First-principles data

Compound	Symmetry	System	Theory	Remark	Result
NiFe(10-10) surface	R-3m, rhombohedral	5.1 Å film	MACE-MPA-0 (machine-learned potential)	-	specific surface energy 2.23 J/m2
rock-salt barium monotelluride(110) surface	-	17.5 Å film	PET-MAD-S 1.6 (machine-learned potential)	-	specific surface energy 0.59 J/m2
TiSnS₂Se₂	P3m1, trigonal	Sn-site Ga, 1 in 4	PBE+D3(BJ)	-	unit-cell parameter a 3.567 angstrom; length of lattice vector c 11.47 angstrom; ⟨dNN⟩ (dopant site, 6-fold coordination) 2.475 angstrom; relative variation of the volume per atom -4.151 %
Zr₂TiSnN₄Cl₄	Fmm2, orthorhombic	-	PBE+D3(BJ)	-	mean atomic volume 19.0 Å³ per atom
VMn₂AlO₆	R3, rhombohedral	-	DFT (PBE)	not the ground state	theoretical bandgap energy 0.00 eV
Cu2GeSe3	Cc	neutral Se vacancy (site 3 of 3), 36-atom cell, from the pure elements	r²SCAN+D3(BJ)	doubtful: it includes the strain energy of another functional's geometry	formation energy 1.90 eV
tantalum monophosphide (TaP)	I4₁md, tetragonal	(110) surface plane, 8.2 Å film	vdW-DF-cx	doubtful: it includes the strain energy of another functional's geometry	specific surface energy 2.76 J/m2
Al₂In₂PAs₃	Amm2, orthorhombic	-	DFT (PBEsol)	-	mean atomic volume 24.7 Å³ per atom
Hf₂ZrSnO₈	I-42m, tetragonal	-	DFT (PBEsol)	-	reciprocal of the direction-averaged inverse hole effective mass 1.456 m_e; highest Gamma-point phonon wavenumber of the calculated cell 698.8 cm-1
antifluorite dipotassium monosulfide(111) surface	-	12.9 Å film	PW91	doubtful: it includes the strain energy of another functional's geometry	specific surface energy 0.17 J/m2
InGaSe₂	P-3m1, trigonal	-	PBE+D3(BJ)	-	elastic stiffness c13 10.96 GPa; elastic stiffness c33 36.23 GPa; elastic stiffness c44 8.96 GPa; ν_VRH 0.261
Na2HCl	-	(11-20) film, about 7 Å thick ({110} on the underlying cubic axes), with Br for the outermost Cl	DFT (PBEsol)	-	E_vac − E_CBM 1.69 eV
chalcopyrite cadmium germanium diphosphide(110) surface	I-42d, tetragonal	10.1 Å film	DFT (PBEsol)	-	mean nearest-neighbor separation 2.361 angstrom; film thickness (nucleus to nucleus) 9.064 angstrom; minimum nearest-neighbour distance 2.230 angstrom
Na₉SbP₂	Immm, orthorhombic	-	DFT (r2SCAN)	-	reciprocal of the direction-averaged inverse hole effective mass 0.349 m_e
WSeTe	P63mc	sheet, 2 layers	rVV10	-	energy of cleavage 0.52 J/m2
Hf₂GeSiO₈	I-4, tetragonal	-	DFT (PBEsol)	-	effective mass of electrons 1.22 m_e